Task: estimate the DFT-r2SCAN result for CoMn6BiO12 (space group P1, #1).
Answer: largest spin moment on one atom 3.900 μB

Q: What does DFT-PBE give for cubic perovskite potassium manganese trifluoride?
A: The largest spin moment on one atom is 4.306 μB.
As measured, it has an ordered moment of 5 μB (perovskite, for Mn).

Q: What does DFT-PBE give for TiNi4GeO8 (space group F-43m, #216) (biaxially strained by +2.25% in the (111) plane)?
A: The largest spin moment on one atom is 1.574 μB.

Task: estimate the PBE+U result for Tc2Mn2O7 (space group I41/amd, #141).
Answer: largest spin moment on one atom 4.620 μB

Q: What does PBE+U give for RbK7Co2O6 (space group C2/m)?
A: The largest spin moment on one atom is 2.560 μB.

Task: estimate the DFT-r2SCAN result for VAuO2 (space group Ama2, #40).
Answer: largest spin moment on one atom 1.840 μB

Task: estimate the DFT-r2SCAN result for Ru2SrBa3O9 (space group P-3m1, #164) (remark: doubtful: the cell isn't fully relaxed).
Answer: largest spin moment on one atom 2.019 μB

Task: estimate the DFT-r2SCAN result for Li2CoCrO4 (space group Imma).
Answer: largest spin moment on one atom 2.810 μB